Computed values

Formula; Method; Remark; Mean coordination by solid-angle shells; Mean bond length by solid-angle shells [Å]
Co–Zr–Si–P glass (67 at.% Co, 9 at.% Zr, 10 at.% Si and 14 at.% P); DFT (r2SCAN); "a learned potential made the glass; the density missed its lab check"; 11.915; 2.548